Calculated properties

hybrid DFT (HSE06) run on interstitial O near the interface of amorphous Al2O3 on amorphous In3GaZn2O8, 2.2 Å into the amorphous Al2O3 from interface 1, bonded to 1 Al + 1 In + 1 O at charge +2, bonded to 2 Al + 1 In at charge -2 (remark: one site in one model; one charge is only metastable; the glass itself may hold the carrier; this method missed its lab check) finished: trap energy ET − EV for the +2/+1 transition, with respect to the a-In3GaZn2O8 valence band = 0.00 eV, EC − Et (+2/+1, a-In3GaZn2O8) = 2.27 eV, trap energy ET − EV for the +2/+1 transition, with respect to the a-Al2O3 valence band = -0.07 eV, EC − Et (+2/+1, a-Al2O3) = 5.51 eV
HISS run on interstitial O near the interface of amorphous HfO2 on amorphous In3GaZn2O8, 4.3 Å into the amorphous In3GaZn2O8 from interface 2, bonded to 2 In + 2 Zn at charge +2, bonded to 3 In + 1 Zn at charge -2 (remark: one site in one model; a metastable level in HSE06; the defect moves or rebonds away from this site; the same calculation in HSE06 missed its lab check) finished: trap energy ET − EV for the +1/0 transition, with respect to the a-In3GaZn2O8 valence band = 1.84 eV